DFT results

According to HSE06 on r²SCAN geometries, a Ga atom (with a share of the trapped electrons; neighbours O at 1.87, 1.92 and 1.96 Å; nearest metal Zn at 2.35 Å; 2.56 Å from the defect) at interstitial H (charge -1; as a hydroxyl; nearest metals Zn at 2.3 Å, Zn at 2.5 Å, Ga at 2.6 Å, Zn at 2.6 Å and Ga at 2.7 Å) in amorphous InGaZnO4 (remark: such values missed their lab check; a learned potential made the glass; metals trap two of the electrons, and in HSE06 such forms are almost never as stable as charge +1) has a quadrupole coupling C_Q of ⁷¹Ga of -22.8 MHz and a field-gradient asymmetry η of 0.47.